[LDA] Sc₂Ge₂S₅ (space group P3̄m1), ultrathin sheet, 1 ML: formation energy = -1.28 eV/atom
[GGA-PBE] epsilon-cobalt monosilicide: formation energy = -0.60 eV/atom; vs observed: formation enthalpy -24 kcal/mol (FeSi type)
[GGA-PBEsol] BiAsSeTe2, sheet: formation energy = -0.11 eV/atom
[LDA] ZrSi₃O₈ (space group P2/m) (remark: doubtful: it includes the strain energy of another functional's geometry): formation energy = -3.11 eV/atom
[PET-MAD-S 1.6 (machine-learned potential)] InSb (indium(III) antimonide): formation energy = -0.24 eV/atom; vs observed: formation enthalpy -30.5 kJ/mol, or -0.158 eV/atom (298.15 K)
[GGA-PBEsol] Mo₂TaSbN₂ (space group P4mm): formation energy = -0.16 eV/atom
[GGA-PBEsol] KNaNb2O6 (space group R3) (remark: doubtful: it includes the strain energy of another functional's geometry): formation energy = -2.55 eV/atom
[GGA-PBEsol] Ti₂CN (space group R3̄m): formation energy = -1.47 eV/atom
[PET-OMat-S (machine-learned potential)] sodium scandium mercury antimonide (NaSc₃HgSb₄) (space group P4̄3m): formation energy = -0.29 eV/atom
[r²SCAN] titanium vanadium tungsten nitride (TiV₂W₃N₆) (space group Imm2): formation energy = -1.00 eV/atom
[LDA] zinc-blende SiGe (space group F-43m): formation energy = 0.02 eV/atom
[GGA-PBEsol] Sc₄CN₃ (space group Pm3̄m): formation energy = -1.60 eV/atom
[GGA-PBEsol] PdPtS2 (space group I4122): formation energy = -0.43 eV/atom
[GGA-PBE] L12 Au₃Ag: formation energy = -0.05 eV/atom
[PET-OMat-S (machine-learned potential)] MoW₂Ge₂Si₄ (space group C2/m): formation energy = -0.23 eV/atom
[GGA-PBEsol] ordered Mg₀.₅Zn₀.₅O (space group P4/mmm): formation energy = -2.08 eV/atom
[PW91] strontium zirconium manganese oxide (Sr₂ZrMnO₆) (space group P4/mmm) (remark: not the ground state; doubtful: it includes the strain energy of another functional's geometry): formation energy = -2.91 eV/atom
[optB88-vdW] WMoNbTaSe₈ (space group Pmm2): formation energy = -0.71 eV/atom
[GGA-PBE] molybdenum rhenium sulfide (MoReS₄) (space group Pmma) (remark: doubtful: it includes the strain energy of another functional's geometry): formation energy = -0.57 eV/atom
[r²SCAN] Nb₃Ta₅C₂N₂ (space group Pm): formation energy = -0.82 eV/atom
[GGA-PBE] CsK3Se6 (space group Cm): formation energy = -0.81 eV/atom
[SevenNet-l3i5 (machine-learned potential)] titanium cobalt silicide (Ti₃Co₂Si₃) (space group Cmcm): formation energy = -0.84 eV/atom
[rev-vdW-DF2] Bi₂Sb₂SeTe₅ (space group C2/m): formation energy = -0.20 eV/atom
[SevenNet-0 (machine-learned potential)] IrCoGeSi (space group P21): formation energy = -0.43 eV/atom